1. SbGa2P2As (space group Imm2), -3% biaxial strain in the (100) plane: PBE volume per atom 22.8 Å³/atom
2. Y3BAs4 (space group P3m1, No. 156), at 8 GPa: PBE volume per atom 25.2 Å³/atom
3. Ag6InSi (space group P4/mmm, No. 123), +1.5% biaxial strain in the (001) plane: PET-OMat-S (machine-learned potential) volume per atom 18.1 Å³/atom
4. SiSn (space group Fm-3m): r2SCAN volume per atom 22.2 Å³/atom
5. Ba2STe (space group R-3m), +0.75% biaxial strain in the (0001) plane: PET-OMAD-S+D3(BJ) (machine-learned potential) volume per atom 35.3 Å³/atom
6. VCd7Ge (space group Cmmm): PBE volume per atom 21.8 Å³/atom
7. Bi4Te3SSe2 (space group Pm), -1% uniaxial strain along [001]: PBE+D3(BJ) volume per atom 30.3 Å³/atom
8. CuPdNiGa (space group F-43m), at 5 GPa: PBE volume per atom 12.7 Å³/atom